Computed values

At the DFT-r2SCAN level, CuAl5S8 thiospinel (calculated at 300 K) shows a lattice thermal conductivity of 7.9 W/(m K), an isotopically pure lattice thermal conductivity of 8.0 W/(m K), a lattice thermal conductivity in 100 nm grains of 4.2 W/(m K), a lattice thermal diffusivity of 3.9 mm²/s, an isochoric heat capacity of 2.01 MJ/(m³ K) and a heat capacity weighted anharmonic linewidth percent of frequency of 1.6.
At the DFT-r2SCAN level, Ce2AuP2O [P-1] (calculated at 600 K) shows a lattice thermal conductivity of 1.4 W/(m K), an isotopically pure lattice thermal conductivity of 1.4 W/(m K), a lattice thermal conductivity in 100 nm grains of 1.1 W/(m K), a lattice thermal diffusivity of 0.72 mm²/s, an isochoric heat capacity of 1.98 MJ/(m³ K) and a heat capacity weighted anharmonic linewidth percent of frequency of 4.6.
At the r2SCAN+U level, HoFeO3 (holmium ferrite) [Pnma] (calculated at 600 K) shows a lattice thermal conductivity (a) of 2.8 W/(m K), a lattice thermal conductivity (b) of 2.7 W/(m K) and a lattice thermal conductivity (c) of 2.9 W/(m K).
According to r2SCAN+rVV10, PdTi2S6 [P-1] (at 300 K) has a lattice thermal conductivity of 7.9 W/(m K), an isotopically pure lattice thermal conductivity of 8.0 W/(m K), a lattice thermal conductivity in 100 nm grains of 5.4 W/(m K), a lattice thermal diffusivity of 4.2 mm²/s, an isochoric heat capacity of 1.88 MJ/(m³ K) and a heat capacity weighted anharmonic linewidth percent of frequency of 1.6.
According to DFT-r2SCAN, NbAs (niobium monoarsenide) [I4_1md] (calculated at 300 K) (remark: metallic, and in good metals electrons carry most of the heat; the lattice part leaves out scattering by electrons, so may be too high) has a lattice thermal conductivity of 49 W/(m K), an isotopically pure lattice thermal conductivity of 49 W/(m K), a lattice thermal conductivity in 100 nm grains of 27 W/(m K), a lattice thermal diffusivity of 23 mm²/s, an isochoric heat capacity of 2.16 MJ/(m³ K) and a heat capacity weighted anharmonic linewidth percent of frequency of 0.19.
At the r2SCAN+U level, NiV2O6 (nickel(II) metavanadate) [C2/c] (calculated at 600 K) shows a lattice thermal conductivity of 1.9 W/(m K), an isotopically pure lattice thermal conductivity of 1.9 W/(m K), a lattice thermal conductivity in 100 nm grains of 1.8 W/(m K), a lattice thermal diffusivity of 0.67 mm²/s, an isochoric heat capacity of 2.85 MJ/(m³ K) and a heat capacity weighted anharmonic linewidth percent of frequency of 6.8.
According to DFT-r2SCAN, MnSiN2 (manganese silicon nitride) [Pna2_1] (calculated at 300 K) has a lattice thermal conductivity (a) of 44 W/(m K), a lattice thermal conductivity (b) of 41 W/(m K) and a lattice thermal conductivity (c) of 45 W/(m K).
At the r2SCAN+rVV10 level, LaHICl [P6_3mc] (calculated at 300 K) shows a lattice thermal conductivity of 5.6 W/(m K), an isotopically pure lattice thermal conductivity of 5.7 W/(m K), a lattice thermal conductivity in 100 nm grains of 3.7 W/(m K), a lattice thermal diffusivity of 4.5 mm²/s, an isochoric heat capacity of 1.25 MJ/(m³ K) and a heat capacity weighted anharmonic linewidth percent of frequency of 1.1.
At the r2SCAN+rVV10 level, SbOSe [C2] (calculated at 600 K) shows a lattice thermal conductivity of 1.0 W/(m K), an isotopically pure lattice thermal conductivity of 1.0 W/(m K), a lattice thermal conductivity in 100 nm grains of 0.91 W/(m K), a lattice thermal diffusivity of 0.54 mm²/s, an isochoric heat capacity of 1.89 MJ/(m³ K) and a heat capacity weighted anharmonic linewidth percent of frequency of 5.8.
At the DFT-r2SCAN level, CrTiVSe4 [Cm] (at 300 K) shows a lattice thermal conductivity (a) of 5.1 W/(m K), a lattice thermal conductivity (b) of 7.1 W/(m K) and a lattice thermal conductivity (c) of 5.7 W/(m K).
According to DFT-r2SCAN, Li5ReN4 [Pmmn] (at 600 K) has a lattice thermal conductivity (a) of 4.1 W/(m K), a lattice thermal conductivity (b) of 3.7 W/(m K) and a lattice thermal conductivity (c) of 4.0 W/(m K).
At the DFT-r2SCAN level, TiCoRuAl [F-43m] (calculated at 600 K) shows a lattice thermal conductivity of 19 W/(m K), an isotopically pure lattice thermal conductivity of 21 W/(m K), a lattice thermal conductivity in 100 nm grains of 14 W/(m K), a lattice thermal diffusivity of 6.3 mm²/s, an isochoric heat capacity of 3.10 MJ/(m³ K) and a heat capacity weighted anharmonic linewidth percent of frequency of 0.51.